Simulation summary

Ba2SrAg (space group No. 62), (010) surface plane, t_film = 11.1 Å by LDA → work function 2.5 eV
MgHf2In3 (space group Cmmm), (100) surface, 4.2 Å film by PBEsol → work function 3.8 eV
MgPdAuZn, (110) film, ~13 Å thick, outermost Au replaced by Ag by HSE06 → work function 4.2 eV
YScAgCu (space group P4mm), (110) surface, 11.9 Å film by r²SCAN+SOC → work function 3.4 eV
In6GaBi2, (001) film, roughly 8 angstroms thick, using the ordered phase's crystallographic axes by N12-SX (remark: doubtful) → work function 3.5 eV
TiF, Cl substituting for F in a sheet, 1 in 18 by LDA → work function 4.5 eV
CoPdGe2Si2 (space group No. 160), (11-20) surface plane, t_film = 5.9 Å by SG4 → work function 4.7 eV
La3Co3Bi (space group No. 176), (0001) surface plane, t_film = 4.2 Å by r2SCAN → work function 2.6 eV
Zr2MoCu, (110) film, film thickness ~7 Å by PBEsol → work function 4.3 eV
Zr2InAl (space group No. 123), (110) surface plane, t_film = 6.5 Å by HISS → work function 3.9 eV
Zr6ZnSb2 (space group No. 189), (10-10) surface plane, t_film = 13.2 Å by PBEsol → work function 3.8 eV
Ba2CaFeO6 (space group No. 225), (110) surface plane, t_film = 8.7 Å by HSE06 → work function 5.3 eV